First-principles data

Calculations on CaIn2 intermetallic (P63/mmc) with r²SCAN yield a ΔEf of -0.59 eV per atom.

With r²SCAN, we obtain for the (11-20) ordered Mg0.5Hg0.5Te surface (P3m1) (slab thickness = 6.9 Å) an E_vac − E_CBM of 3.69 eV.

With r²SCAN-L, we obtain for a substitutional Pb impurity at the Sn site in Ga5AlSn intermetallic (P4/mmm) (1 out of 4) (remark: doubtful: it includes the strain energy of another functional's geometry) a substitutional energy of -0.01 eV.

Calculations on the (010) surface plane of cesium zinc indium phosphide (CsZnInP2) (C2/m) (slab thickness = 4.2 Å) with LDA (remark: doubtful: it includes the strain energy of another functional's geometry) yield a γ_surf of 0.50 J/m².

Calculations on the (11-20) dicalcium nitride hydride surface (R-3m) (slab thickness = 10.6 Å) with GW (G0W0 from r²SCAN) yield a theoretical band gap of 2.37 eV.

Calculations on a substitutional Ag impurity at the Zn site (site 1 of 3) in magnesium zinc oxide (Mg2Zn5O7) (C2/m) (1 out of 15) with HSEsol (remark: doubtful) yield a theoretical largest energy gap near the Fermi level of 1.701 eV.

With GGA-PBEsol, we obtain for La2Pt3ZnSn4 (P-4m2) a D(E) averaged from about 0.4 eV below to about 0.4 eV above EF of 0.404 states/eV per atom.

Calculations on neutral Ni on the Pt site in CoPtNi2 intermetallic (I-4m2) (supercell size: 32 atoms, reference: pure elements) with r²SCAN+rVV10 (remark: doubtful: it includes the strain energy of another functional's geometry) yield a formation energy E_f of 0.64 eV.

With HLE16, we obtain for O substituting for N (site 1 of 4) in ScIn3Al4N8 (C2) (1 in 16) a theoretical largest energy gap near the Fermi level of 2.140 eV and a theoretical gap between the highest occupied and lowest unoccupied levels of 0.000 eV.

With MACE-MPA-0 (machine-learned potential), we obtain for Nb8Ni3Pt intermetallic (I4mm) a cell volume per atom of 16.2 Å³/atom.

With r²SCAN+SOC, we obtain for the (100) surface plane of LaPtGa2Al intermetallic (Imm2) (slab thickness = 4.3 Å) a D(E) averaged from about 0.2 eV below to about 0.2 eV above EF of 0.855 states/eV per atom.

With HSE, we obtain for the (010) surface plane of silver cadmium bismuth oxide (Ag3Cd2BiO6) (C2/m) (slab thickness = 10.1 Å) (remark: doubtful: this k-mesh is coarse for a metal) an E_vac − E_CBM of 4.70 eV.

With HSE, we obtain for a neutral vacant Al site (12-fold site) in V2Al3 intermetallic (C2/m) (30-site supercell) a D(E) averaged from about 0.4 eV below to about 0.4 eV above EF of 0.374 states/eV per atom.

Calculations on HfPTe (C2/m) with HSE yield a D(E) averaged from about 0.4 eV below to about 0.4 eV above EF of 0.108 states/eV per atom.

With GGA-PBEsol, we obtain for HfV3 intermetallic (Fm-3m) a cell volume per atom of 14.9 Å³/atom.

With r²SCAN, we obtain for a substitutional Cu impurity at the Ga site in calcium rhodium gallium germanide (CaRh3GaGe) (P-6m2) (1 out of 6) a substitutional energy of 1.81 eV.

With GGA-PBEsol, we obtain for Mg5SSe4 (Immm) a shear sound speed (polycrystalline) of 3.406 km s⁻¹ and a ΘD (elastic) of 415.7 K.

Calculations on Cl substituting for S (site 2 of 3) in Mo3ReS6Te2 (Pmm2) (16.7% Cl) with HSE06+D3(BJ) yield a D(E) averaged from about 0.4 eV below to about 0.4 eV above EF of 0.166 states/eV per atom.

Calculations on the (100) surface plane of Co4Ni3 intermetallic (Immm) (slab thickness = 4.9 Å) with vdW-DF-cx yield a theoretical band gap of 0.00 eV.

With GGA-PBEsol, we obtain for a substitutional Cu impurity at the Hf site in dihafnium silicide (I4/mcm) (x_Cu = 25%) a D(E) averaged from about 0.4 eV below to about 0.4 eV above EF of 0.662 states/eV per atom.

Calculations on a substitutional Pt impurity at the Ni site in NiAgAl2 intermetallic (P4/mmm) (1 out of 8) with r²SCAN+rVV10 yield a D(E) averaged from about 0.4 eV below to about 0.4 eV above EF of 0.259 states/eV per atom.

With r²SCAN, we obtain for Ac2MnO2Se2 (P-1) a maximum atom-resolved spin moment of 4.140 μ_B.

Calculations on a substitutional Al impurity at the Ga site (4-fold site) in SrFeGa4 intermetallic (Pmma) (1 out of 16) with HSE03 yield a D(E) averaged from about 0.4 eV below to about 0.4 eV above EF of 0.318 states/eV per atom, a spin polarisation in the vicinity of the Fermi level of -21.73 % and a maximum atom-resolved spin moment of 2.538 μ_B.

Calculations on a substitutional Si impurity at the Ga site in rock salt gallium monotelluride (1 out of 27) with HSE (remark: doubtful) yield a D(E) averaged from about 0.4 eV below to about 0.4 eV above EF of 0.435 states/eV per atom.